First-principles data

At the BEEF-vdW, on RPBE's structures level, the (001) surface of Mo2AlB2 (space group I-4m2) (slab: large) shows an adsorption energy ΔE_ads of CO calculated with the BEEF-vdW functional of -1.51 eV.

At the BEEF-vdW, on RPBE's structures level, Ir2RuGe7(111) (space group I4/mmm, No. 139) (slab: large) shows an adsorption energy ΔE_ads of CO calculated with the BEEF-vdW functional of -1.53 eV.

At the BEEF-vdW, on RPBE's structures level, Mo2GeB2(001) (space group Pmmn, No. 59) (slab: large) (remark: relaxed again to a c axis 17% longer than its try's) shows an adsorption energy ΔE_ads of CO calculated with the BEEF-vdW functional of -0.06 eV.